## Ag₂AuSbSe₄ (space group I4̄, tetragonal)
r2SCAN+rVV10 results
principal component of the electric field gradient at the antimony site: 1.17 ×10²¹ V/m²
antimony electric field gradient (EFG) asymmetry parameter: 0.00
Sb NQCC (absolute value): 15.3 MHz
highest Sb NQR frequency: 4.60 MHz
principal component of the electric field gradient at the selenium site: 36.7 ×10²¹ V/m²
selenium electric field gradient (EFG) asymmetry parameter: 0.23

## Rb₂K₂HgAs₂ (space group R3̄m, rhombohedral)
r2SCAN+rVV10 results
principal component of the electric field gradient at the rubidium site: 1.03 ×10²¹ V/m²
rubidium electric field gradient (EFG) asymmetry parameter: 0.00
Rb NQCC (absolute value): 3.31 MHz
highest Rb NQR frequency: 1.66 MHz
principal component of the electric field gradient at the potassium site: 2.92 ×10²¹ V/m²
potassium electric field gradient (EFG) asymmetry parameter: 0.00

## NaTl₂YCl₆ (space group P2₁/c, monoclinic)
r2SCAN+rVV10 results
principal component of the electric field gradient at the sodium site: -0.116 ×10²¹ V/m²
sodium electric field gradient (EFG) asymmetry parameter: 0.96
Na NQCC (absolute value): 0.292 MHz
highest Na NQR frequency: 0.167 MHz
principal component of the electric field gradient at the thallium site: -3.58 ×10²¹ V/m²
thallium electric field gradient (EFG) asymmetry parameter: 0.36

## AgMoO₃F (space group P2₁/m, monoclinic)
DFT (r2SCAN) results
principal component of the electric field gradient at the fluorine site: 7.14 ×10²¹ V/m²
fluorine electric field gradient (EFG) asymmetry parameter: 0.56

## CaAu₂ZnGa (space group I4̄m2, tetragonal)
DFT (r2SCAN) results
principal component of the electric field gradient at the calcium site: 2.43 ×10²¹ V/m²
calcium electric field gradient (EFG) asymmetry parameter: 0.00
Ca NQCC (absolute value): 2.39 MHz
highest Ca NQR frequency: 0.513 MHz
principal component of the electric field gradient at the zinc site: -0.71 ×10²¹ V/m²
zinc electric field gradient (EFG) asymmetry parameter: 0.00

## HfNb₂Mo₂ (space group Cmcm, orthorhombic)
DFT (r2SCAN) results
principal component of the electric field gradient at the hafnium site: -6.33 ×10²¹ V/m²
hafnium electric field gradient (EFG) asymmetry parameter: 0.14
Hf NQCC (absolute value): 515 MHz
highest Hf NQR frequency: 110 MHz

## Ac₂NiCoO₆ (space group R3̄, rhombohedral)
r2SCAN+U results
principal component of the electric field gradient at the nickel site: 0.31 ×10²¹ V/m²
nickel electric field gradient (EFG) asymmetry parameter: 0.00
Ni NQCC (absolute value): 1.20 MHz
highest Ni NQR frequency: 0.598 MHz
principal component of the electric field gradient at the cobalt site: 12.0 ×10²¹ V/m²
cobalt electric field gradient (EFG) asymmetry parameter: 0.00

## Y₃Mg₃IrCuGa (space group P6̄, hexagonal)
DFT (r2SCAN) results
principal component of the electric field gradient at the yttrium site: 4.90 ×10²¹ V/m²
yttrium electric field gradient (EFG) asymmetry parameter: 0.18
principal component of the electric field gradient at the magnesium site: 0.22 ×10²¹ V/m²
magnesium electric field gradient (EFG) asymmetry parameter: 0.41
Mg NQCC (absolute value): 1.07 MHz
highest Mg NQR frequency: 0.312 MHz